DFT results

| formula | symmetry | system | method | calculated gap at face [eV] |
|---|---|---|---|---|
| triclinic ScPS4 | P-1, no. 2 | (010) slab, terminated by S over S and P | r2SCAN+rVV10 | 1.99 |